Computed values

formula	symmetry	functional	remark	result	experiment
Sr<sub>2</sub>Ca<sub>4</sub>TeSe<sub>2</sub>S<sub>3</sub>	C2	PET-MAD-S 1.6 (machine-learned potential)	-	mean atomic volume 27.2 Å³/atom	-
zinc diarsenide (ZnAs<sub>2</sub>)	Pna2<sub>1</sub>	HSE	-	ρ 5.027 g/cm3; average nearest-neighbour interatomic distance 2.424 Å; cell parameter a 9.758 Å; lattice constant b 5.418 Å; lattice parameter c 5.379 Å; average of the 4 shortest interatomic distances from the As site 2.455 Å	ZnAs2 (P21/c): density 5.08 g/cm³
Ta<sub>2</sub>AlCo<sub>5</sub>	C222	optB86b-vdW	doubtful: it includes the strain energy of another functional's geometry	excess enthalpy over a mechanical mixture of I4/mmm TaAl<sub>3</sub> and I4/mmm TaCo<sub>3</sub> -43.24 meV atom⁻¹	-
Cu<sub>2</sub>MgSiS<sub>2</sub>Te<sub>2</sub>	Fmm2	MACE-MPA-0 (machine-learned potential)	-	mean atomic volume 23.4 Å³/atom	-